Simulation summary

compound & space group & case & functional & result \\
\hline
Nb2Pd & I4/mcm & -2.4% biaxial strain in the (001) plane & MACE-MPA-0 (machine-learned potential) & atomic volume 17.2 Å^3/atom \\
SrCuGe3 & I4mm & - & GGA-PBEsol & electrical resistivity at 300 K 16.1 uOhm cm \\
zinc-blende strontium telluride & - & - & GGA-PBEsol & heat of formation -1.40 eV/atom \\
Fr$_2$AgAsCl$_6$ & Fm$\bar{3}$m, #225 & - & r²SCAN+rVV10 & heat of formation -1.48 eV/atom \\
Ba$_4$Cd$_2$BiAs$_3$ & Cm, #8 & - & PBE0 & Ba$_2$CdBi$_2$–Ba$_2$CdAs$_2$ mixing energy (Cmc21 endmembers as reference) 7.922 meV/atom \\
La5Ag & P4/mmm & - & GGA-PBEsol & lowest q = 0 optical phonon frequency ν$_{opt}$ (minus sign if imaginary) 40.89 cm^-1 \\
Ba$_2$Sr$_2$Ag & P4/mmm, #123 & - & r²SCAN & electrical resistivity at 300 K 47.3 uOhm cm \\
CsBaSb & P4/nmm, #129 & - & r²SCAN & atomic volume 54.6 Å^3/atom \\